Simulation summary

compound	functional	distance to the closest Cu atom at the transition state for the easiest surface hop [Å]	vertical distance above the clean surface's outermost atom at the saddle of the minimum-barrier hop [Å]	Bader charge at the transition state for the most favourable hop [e]	abs(μ_spin) on the adatom (Hirshfeld, easiest-hop saddle) [μB]
single Zn atom adsorbed on Cu(110)	r2SCAN+rVV10	2.32	1.13	0.19	0.00